First-principles data

| crystal | functional | remark | 0 K thermochemical limit for the reaction [eV] |
|---|---|---|---|
| gas-phase dissociative ionization e⁻ + ReO3(OMe) → ReO3 + OCH3⁺ (rearranged) + 2 e⁻ | CCSD(T)//ωB97X-D3(BJ) | not checked against measurements; some of this molecule's thresholds have a large triples correction | 11.34 |